{"formula": "θ-Ga2Cu(001) surface", "sg": "P4/mmm", "case": "17.3 Å film", "xc": "PBEsol", "work function [eV]": 4.75}
{"formula": "TlCu4S3", "sg": "P4/mmm", "xc": "optB86b-vdW", "density of states within about 0.4 eV of the Fermi level [states/eV per atom]": 0.488}
{"formula": "ordered W0.75Mo0.25S1.25Te0.75", "sg": "P3m1", "case": "W-site Sc (site 1 of 3), 1 in 9", "xc": "r2SCAN+rVV10", "substitution energy [eV]": -0.99}
{"formula": "LuSn2", "sg": "Cmcm", "case": "(001) surface, 10.6 Å film", "xc": "PET-MAD-S 1.6 (machine-learned potential)", "surface energy [J/m²]": 1.01}